Calculated properties

Q: What does r2SCAN on r2SCAN+rVV10 geometries give for one CO2 molecule in Si32P4O74 model of phosphosilicate glass with one phosphorus atom per eight silicon atoms (most stable site in a single supercell, center 2.98 Å from the nearest unperturbed host atom, shortest guest–host distance d(C–O) = 2.97 Å) (remark: not checked against measurements; the glass is a bond-switching model)?
A: The solution energy (from the free gas, negative if bound) is -0.21 eV.

Q: What does RPBE//rev-vdW-DF2 give for the reaction Hacac* → acac* + H* on Si-terminated IrSi(011) (axes b < a < c) (Hacac: acetylacetone (enol), acac: acetylacetonate) (remark: not checked against measurements)?
A: The reaction energy (each species adsorbed separately) is -0.16 eV.

Q: What does PBE0-D3(BJ)//ωB97X-D3(BJ) give for the dissociation of gaseous SiCl(OH) into SiCl and OH (remark: not checked against measurements)?
A: The bond dissociation energy at 0 K is 5.12 eV.

Q: What does LAK + Boltzmann transport with a constant relaxation time give for full-Heusler LuPd2Sn (geometry optimized at the r²SCAN level) (remark: the same calculation in r2SCAN missed its lab check on Hall coefficients for a constant mean free path)?
A: The ordinary weak-field Hall coefficient at 295 K (negative if electron-like) is 3.26 ×10⁻¹⁰ m³/C.

Q: What does r²SCAN give for a Ga atom (bonded to 4 O; 3.50 Å from the defect) at an O vacancy holding one H (charge -1; as H on metal; the missing O was bonded to 2 In and 1 Ga; nearest metals In at 1.6 Å, In at 2.0 Å, In at 2.9 Å, In at 3.5 Å and Ga at 3.5 Å) in a-InGaZnO4 at a low density of 5.24 g/cm³ (remark: such values missed their lab check; a learned potential made the glass; metals trap two of the electrons, and in HSE06 such forms are almost never as stable as charge +1)?
A: The quadrupole coupling C_Q of ⁷¹Ga is -16.3 MHz and the field-gradient asymmetry η is 0.28.

Q: What does optB88-vdW//rev-vdW-DF2 give for the reaction CCCCC* → CCC* + C2* on Si-terminated Mo3Si(110) (remark: not checked against measurements)?
A: The reaction energy (each species adsorbed separately) is 0.46 eV.

Q: What does r2SCAN+rVV10 give for Ca/Si co-substituted AlN in the layered hexagonal phase, kept flat, with cation-site fractions of 12.5% and 12.5%, respectively (cell and ions relaxed to zero stress, single Al36Ca6Si6N48 SQS cell) (remark: not checked against measurements)?
A: The lattice constant a is 3.357 Å and the lattice constant c is 4.227 Å.

Q: What does r2SCAN-D4//ωB97X-D3(BJ) give for the product complex of the gas-phase reaction Hf(CH3O)3Cp + HOSiH2OSiH2OH → Hf(OSiH2OSiH2OH)(CH3O)2Cp + CH3OH (singlet; path: direct proton transfer from the second OH; second reactant: a molecular model of a pair of neighbouring silanols; surface modeled: silica) (remark: not checked against measurements)?
A: The enthalpy at 298 K relative to the separated reactants is -100.8 kJ/mol.

Task: estimate the rev-vdW-DF2 result for SiCl2N(CH3)2/RuSi(110) (CsCl-type, Ru/Si-terminated) (remark: this method missed its lab check).
Answer: formation energy (against CH4(g), NH3(g), SiH4(g), HCl(g) and H2(g)) -1.97 eV

Task: estimate the r2SCAN+rVV10 result for the band of the Mo-Cl stretch of Cl bonded to Mo (mixed with the skeletal bend at Hf bonded to seven O; 2 modes per cell) at the reacting site after the step O-H* + MoO2Cl2 → O-MoO2Cl* + HCl on hydroxyl-terminated monoclinic HfO2(-111) with 2.3 terminal and 2.3 bridged OH per nm² (simulation cell of 1.3 nm²) (remark: the product may have lower forms; less sure, as it couples to atoms that were held).
Answer: share of the named motion in the band 39 %

Q: What does ωB97M-V//ωB97X-D3(BJ) give for gaseous Ru(CO)(PMe3) (name: carbonyl(trimethylphosphine)ruthenium) (remark: not checked against measurements; a ground state's spin is unsure)?
A: The vertical ionization energy is 5.93 eV, the adiabatic ionization energy is 5.69 eV, the vertical electron affinity is 0.18 eV and the adiabatic electron affinity is 0.43 eV.

Task: estimate the PBE0-D3(BJ) result for gaseous Ag(C5Me5).
Answer: shortest Ag-C distance (centre to ligand) 2.176 Å, longest Ag-C distance (centre to ligand) 3.453 Å, intrinsic atomic orbital charge on the central Ag 0.38 e and Bader charge on the central Ag 0.28 e

Task: estimate the HSE result for YNi4B (space group P6/mmm) (remark: not checked against measurements; this method has a lower state, which isn't used).
Answer: ballistic conductance per area (across the (0001) plane) 0.600 ×10¹⁵ S/m², ballistic conductance per area (across the (10-10) plane) 0.292 ×10¹⁵ S/m², ballistic conductance per area (across the (11-20) plane) 0.297 ×10¹⁵ S/m², ballistic conductance per area (across the (10-11) plane) 0.438 ×10¹⁵ S/m² and ballistic conductance per area (mean over all planes) 0.433 ×10¹⁵ S/m²

Q: What does r²SCAN give for Ga on the Si site adjacent to interstitial H in α-quartz SiO2 (total magnetization (μB): 0 for q = 0, 1 for q = -1) (remark: it has rearranged away from the named sites; one charge is never the lowest (negative U); one vibration describes it poorly; such values missed their lab check)?
A: The Huang Rhys factor (charge 0, from the geometry of charge -1) is 73, the effective phonon energy (charge 0, along the 0/-1 configuration coordinate) is 33 meV, the effective phonon energy (charge -1, along the 0/-1 configuration coordinate) is 31 meV and the emission width at 0 K (hole capture at charge -1) is 0.59 eV.

Q: What does B2GP-PLYP-D3(BJ)//ωB97X-D3(BJ) give for the gas-phase ion-pair formation e⁻ + HfH(iPr)3 → Hf(iPr)3⁺ (rearranged) + H⁻ + e⁻ (remark: not checked against measurements)?
A: The thermochemical threshold energy at 0 K is 7.91 eV.

Q: What does RPBE on r2SCAN geometries give for Ti on Ru's site at the I2 stacking fault on (0001) in Ru (space group P63/mmc) (remark: not checked against measurements)?
A: The segregation energy (on the site nearest the fault plane, negative if bound) is -0.236 eV.

Task: estimate the HSE result for an O vacancy near the interface of amorphous HfO2 on amorphous Al2O3 (1.0 Å into the amorphous Al2O3 from interface 2, at a site bonded to 2 Al + 1 Hf) (remark: one site in one model; a metastable level; not converged with the cell's size; a lower structure may be missing; this method missed its lab check).
Answer: transition level above valence band of amorphous HfO2 (+2/+1) 4.18 eV, transition level below conduction band of amorphous HfO2 (+2/+1) 1.37 eV, transition level above valence band of amorphous Al2O3 (+2/+1) 3.98 eV and transition level below conduction band of amorphous Al2O3 (+2/+1) 1.46 eV

Q: What does r2SCAN on r2SCAN+rVV10 geometries give for the adsorbed product of the step SiMe3* → SiMe2* + Me* (earlier: SiMe3(NMe2) dissociates at its bond to NMe2) on adsorbate-free Cu(111) (surface coverage 1.14 nm⁻²) (remark: the product may have lower forms)?
A: The work function with the adsorbate is 3.75 eV.

Task: estimate the r2SCAN+rVV10 result for the etch step *MoO2Cl + *Cl → MoO2Cl2(g) (the Mo is an adatom, and takes Cl from the terrace) on Mo(110) with 0.9 Cl/nm² on the terrace (cell area 1.12 nm²) (remark: not checked against measurements).
Answer: reaction energy (to the separated products) 6.08 eV, reaction energy (to the adsorbed products, before desorption) 0.66 eV, desorption energy of the gaseous product 5.42 eV, reaction energy (to the adsorbed product in its lowest form found) 0.51 eV and desorption energy of the gaseous product (from its lowest adsorbed form found) 5.57 eV

Task: estimate the CCSD(T)//ωB97X-D3(BJ) result for the gas-phase dissociative ionization e⁻ + HfCl(OMe) → Hf(OMe) + Cl⁺ + 2 e⁻ (remark: not checked against measurements; the spin-orbit correction may lower a closed shell slightly too much).
Answer: thermochemical threshold energy at 0 K 18.13 eV

Q: What does harmonic transition-state theory on RPBE//rev-vdW-DF2 give for C6* chain scission to CCCCC* and C* over Si-terminated CoSi2(111) (chain-C6: a chain of bare carbon atoms) (remark: the surface itself rearranges; a lower minimum than the products' lies just after the saddle)?
A: The log10 of the backward rate constant in s⁻¹ (300 °C, per site at unit coverages) is 9.3.

Task: estimate the rev-vdW-DF2 result for an ordered monolayer of the carboxylic acid C13H26O2 (R-COOH → RCOO* + H*, R = dodecyl, H* on a surface anion) on clean monoclinic WO3(001) (3.69 molecules/nm², 2 per cell) (remark: this kind of calculation missed its lab check; protons moved, so the layer isn't quite the equation's product).
Answer: monolayer thickness (from the uncoated surface's top atom to the molecules', not counting H) 11.0 Å

Q: What does r²SCAN give for S substituting for Al at the Σ5 (210)[001] symmetric tilt grain boundary in CsCl-type NiAl (substituting on the most open Al site, one solute atom per 0.73 nm²) (remark: not checked against measurements)?
A: The segregation energy from a substitutional site in bulk NiAl (negative if bound) is -1.90 eV.

Task: estimate the DD-PBE0 result for interstitial Cl in amorphous In-Zn oxide (In:Zn = 2:1) (Fermi level at the conduction band minimum, against ½Cl2) (remark: a learned potential made the glass; not checked against measurements).
Answer: standard deviation over sites of the formation energy (charge -1) 0.35 eV

Task: estimate the r2SCAN+rVV10 result for interstitial Co in 2H-WSe2 (space group P6_3/mmc).
Answer: Bader charge of the Co atom (defect charge +1) 0.54 e, Bader charge of the Co atom (defect charge 0) 0.33 e and Bader charge of the Co atom (defect charge -1) 0.19 e

Task: estimate the r2SCAN+rVV10 result for the reaction Si3H8(g) → SiH(SiH3)2* + H* (dissociative adsorption) at the two atoms of the upper terrace's last dimer (bare Si and bare Si) on otherwise hydrogen-covered silicon (001)-(2×1) surface with SB steps in the rebonded configuration (surface supercell of 4.73 nm²).
Answer: zero-point correction to the activation barrier (from the adsorbed state) 0.00 eV, zero-point correction to the transition-state energy (relative to the separated reactants) -0.01 eV, zero-point correction to the adsorption energy before reaction 0.00 eV and zero-point correction to the reaction energy (from the separated reactants to the product) 0.05 eV

Task: estimate the scalar-relativistic r2SCAN result for a single gas-phase pair of neutral C and Pt atoms (lowest electronic state located, positive if the negative end points away from Pt).
Answer: dipole moment (0.2 Å apart) -0.62 D, dipole moment (0.25 Å apart) -1.01 D, dipole moment (0.3 Å apart) -1.40 D, dipole moment (0.35 Å apart) -1.15 D, dipole moment (0.4 Å apart) -0.78 D and dipole moment (0.45 Å apart) -0.60 D

Task: estimate the r2SCAN+rVV10 result for Ba-substituted perovskite SrTiO3 (1 Ba on Sr sites per 4 formula units) ((111) film biaxially strained by -2%, Pm structure) (remark: not checked against measurements; for one orientation of the dopants).
Answer: largest displacement of O from its ideal site 0.05 Å

Q: What does a collision-limit estimate on r2SCAN-D4//PBE0-D3(BJ) give for the gas-phase reaction TaCl4(dmae) → TaCl4 + dmae (dmae: 2-dimethylaminoethoxo) (remark: not checked against measurements)?
A: The log10 of an upper bound on the high-pressure rate constant in s⁻¹ (200 °C) is -26.3, the log10 of an upper bound on the high-pressure rate constant in s⁻¹ (300 °C) is -18.0 and the log10 of an upper bound on the high-pressure rate constant in s⁻¹ (400 °C) is -12.2.

Q: What does r²SCAN give for N on the O site in HfZrO4 (space group Pc) (polar orthorhombic, layer-by-layer Hf/Zr ordering on (001), defect charge +1, O site (nearest neighbors: 2 Hf at 2.04–2.13 Å, 1 Zr at 2.17 Å)) (remark: such values missed their lab check, which had only other elements; the frozen core may make Hf's shifts 10 to 20% too large)?
A: The initial-state Hf 4f binding-energy shift from the perfect crystal (one atom 2.1 Å from the defect's centre) is -0.01 eV and the initial-state Hf 4f binding-energy shift from the perfect crystal (one atom 2.2 Å from the defect's centre) is -0.11 eV.

Task: estimate the ωB97M-V//ωB97X-D3(BJ) result for the gas-phase dissociative electron attachment e⁻ + RuS3 → RuS2 + S⁻ (remark: not checked against measurements; unsure, as CCSD(T) disagrees; the double hybrid and the other functionals disagree; a ground state's spin is unsure).
Answer: thermochemical threshold energy at 0 K 1.53 eV

Task: estimate the GGA-PBEsol result for the band of the free O-H stretch of hydrogen-bonded OH2 bonded to Zr (3 modes per cell) on hydroxylated monoclinic ZrO2(-111), with 2.3 terminal OH, 2.3 bridging OH and 2.3 H2O per nm² (1.3 nm² cell) (remark: not checked against measurements; rough, from few k-points).
Answer: infrared intensity (per cell, summed over both in-plane directions) 360 km/mol